Calculated properties

[DFT (PBEsol)] lattice diffusion of Sn in Mo (remark: the same calculation in r2SCAN missed its lab check): energy penalty for substitutional occupancy by Sn relative to its most stable state there = 0.00 eV, energy of the Sn_Mo–v_Mo pair above the most favourable Sn configuration there = 2.34 eV